Task: estimate the r2SCAN+U result for Ag2MnTeO6 (No. 146) (absolute temperature 300 K).
Answer: median vg (heat carriers, highest-κ direction) 1.8 km/s